According to rVV10, C2N2O6S2 (C2/c) (under 1.5 GPa) (remark: without LO-TO splitting) has a top zone-centre optical mode of 1630 cm^-1.
At the DFT-PBEsol level, Zr2AuGa3 (R-3m) shows a density of electronic states g(E) within roughly 0.2 eV on either side of the Fermi level of 0.510 states/eV per atom.
According to DFT-r2SCAN, PuGe2 (P6/mmm) (remark: not the ground state; doubtful: the cell isn't fully relaxed) has a longitudinal acoustic velocity (polycrystalline average) of 2.529 km s⁻¹, a v_t (polycrystal) of 0.820 km s⁻¹ and a θ_D from the mean sound velocity of 100.3 K.
At the DFT-HSE06 level, MgSnSi2O7 (C2) (on the lattice of MgTiSi2O7) shows a computed smallest valence-to-conduction band gap at the same k-point of 5.935 eV and a median ħω of optical transitions of 14.13 eV.
According to SCAN, Nb5WC3N3 (P3m1) has a density of electronic states g(E) within roughly 0.4 eV on either side of the Fermi level of 0.368 states/eV per atom.
According to rev-vdW-DF2, TeI4 (I41/amd) (+1.2% biaxial strain in the (001) plane) has an electron effective mass m* of 0.85 mₑ.
At the PET-OMat-S (machine-learned potential) level, TiNb3P4 (Pmm2) (remark: without LO-TO splitting) shows a top zone-centre optical mode of 394 cm^-1.
At the mBJ level, In2HfSiO7 (Cm) (uniaxial strain ∥ [001]: +1.6%) shows a computed smallest valence-to-conduction band gap at the same k-point of 5.001 eV.